DFT results

* amorphous Ga-Zn mixed oxide with a molar Ga-to-Zn ratio of 2:1, O atom (bonded to 2 Ga and 1 Zn; to 2 Ga without the defect; 3.54 Å from the defect) at interstitial H (charge -1; as H on metal; nearest metals Ga at 1.6 Å, Zn at 2.1 Å, Ga at 2.3 Å, Ga at 2.9 Å and Ga at 3.1 Å): HSE06 on r²SCAN geometries (remark: such values missed their lab check; a learned potential made the glass; usually not the lowest form at this charge; includes a lasting rearrangement of the glass) ¹⁷O C_Q 3.62 MHz
* As dangling bond (backed by one As, one Ga and one In) with added SH near the interface of Al2O3 on As-terminated In0.5Ga0.5As(001), 0.9 Å deep in In0.5Ga0.5As, interface 1, top As-terminated In0.5Ga0.5As(001)/Al2O3 interface: TASK (remark: one site in one model; a metastable level in HSE06; a lower structure may be missing; the passivant doesn't stay bonded at the defect; the defect moves or rebonds away from this site; the same calculation in HSE06 missed its lab check) E(-1/-2) − E_V, with E_V of In0.5Ga0.5As 0.52 eV